Calculated properties

We ran r²SCAN on monoclinic potassium silver gold arsenide (K$_3$Ag$_2$AuAs$_2$) [C2/m] (+2.4% biaxial strain in the (001) plane) and found that its hole mass (harmonic mean over directions) is 0.611 m_e, its energy relative to the unstrained cell is 3.928 meV/atom and its mean in-plane stress, positive in tension is 0.925 GPa.
When triclinic C$_{18}$H$_{12}$IN$_3$O$_3$ [P-1] is calculated with r2SCAN+D3(BJ) (remark: doubtful), the hole mass (harmonic mean over directions) is 4.799 m_e.
We ran PBEsol on wurtzite AlAs and found that its hole mass (harmonic mean over directions) is 0.291 m_e.
We ran MS0 on orthorhombic Mg$_3$SSe$_2$ [Immm] (remark: doubtful) and found that its hole mass (harmonic mean over directions) is 0.758 m_e.
When orthorhombic AgH$_2$OCl [Pmma] (+2% biaxial strain in the (001) plane) is calculated with MGGAC (remark: doubtful), the hole mass (harmonic mean over directions) is 1.119 m_e.
When rhombohedral barium lanthanum tin oxide (BaLa$_2$SnO$_6$) [R-3] is calculated with SG4, the hole mass (harmonic mean over directions) is 1.124 m_e, the shear modulus (Hill average) is 39.52 GPa, the Young's modulus (Hill average) is 103.2 GPa, the elastic constant C11 is 187.8 GPa and the elastic constant C12 is 92.94 GPa.
When orthorhombic CH$_3$Cl$_3$Sn [Pnma] (at 4 GPa) is calculated with r2SCAN+D3(BJ) (remark: doubtful), the hole mass (harmonic mean over directions) is 1.173 m_e.
We ran rev-vdW-DF2 on Ge4SSe2Te [Pm] (+1.5% shear strain between [010] and [100]) and found that its hole mass (harmonic mean over directions) is 0.313 m_e, its energy relative to the unstrained cell is 0.701 meV/atom and its shear stress is 0.613 GPa.
We ran HLE17 on orthorhombic C$_8$O$_4$Te$_2$ [Pnnm] and found that its hole mass (harmonic mean over directions) is 0.884 m_e.
When monoclinic MnCu$_2$SiSSe$_3$ [Cm] is calculated with TASK, the hole mass (harmonic mean over directions) is 0.507 m_e and the largest spin moment on one atom is 4.498 μB.
When trigonal Mo$_2$SSe$_2$Te [P3m1] is calculated with rev-vdW-DF2, the hole mass (harmonic mean over directions) is 1.019 m_e.
When triclinic As$_4$SO$_7$ [P-1] (on the lattice of P4SO7) is calculated with r2SCAN+D3(BJ) (remark: doubtful), the hole mass (harmonic mean over directions) is 1.656 m_e.
We ran HSE06 on Cs4K2SbP [P-6m2] (+1% uniaxial strain along [0001]) (remark: doubtful) and found that its hole mass (harmonic mean over directions) is 1.419 m_e.
We ran PBEsol on tetragonal lanthanum yttrium tantalum oxide (LaYTa$_2$O$_8$) [I-4] (remark: doubtful) and found that its hole mass (harmonic mean over directions) is 1.895 m_e.
We ran EV93 on monoclinic magnesium cadmium telluride (MgCd$_2$Te$_3$) [Cc] (+1% uniaxial strain along [010], other dimensions held) and found that its hole mass (harmonic mean over directions) is 0.351 m_e.
When MgScInSiO6 [R3] is calculated with HSE12s (remark: doubtful), the hole mass (harmonic mean over directions) is 1.725 m_e.
We ran LDA on FeN3O3Br [P63mc] (at 3 GPa) (remark: doubtful) and found that its hole mass (harmonic mean over directions) is 2.016 m_e.
We ran r2SCAN+rVV10 on monoclinic RhTeCl [C2/m] and found that its hole mass (harmonic mean over directions) is 1.339 m_e.
When ScAlO3 [R-3c] is calculated with PBEsol, the hole mass (harmonic mean over directions) is 0.912 m_e.
When triclinic C$_4$H$_{20}$Cl$_6$Ir$_2$O$_6$ [P-1] (+1.6% biaxial strain in the (001) plane) is calculated with r2SCAN+D3(BJ)-ATM (remark: doubtful), the hole mass (harmonic mean over directions) is 7.177 m_e.
When hexagonal tungsten molybdenum selenide (W$_2$MoSe$_6$) [P-6m2] (at 1.5 GPa) is calculated with optB88-vdW, the hole mass (harmonic mean over directions) is 0.896 m_e.
We ran r²SCAN on KLi2LaI6 [R3] (remark: doubtful) and found that its hole mass (harmonic mean over directions) is 1.585 m_e.
When orthorhombic strontium calcium tin phosphide (SrCaSnP$_2$) [Cmc2$_1$] is calculated with PBEsol (remark: doubtful: the gap is so narrow that the bands may be inverted), the hole mass (harmonic mean over directions) is 0.305 m_e.
When Ca2GeO4 [Ama2] is calculated with PBEsol, the hole mass (harmonic mean over directions) is 1.208 m_e.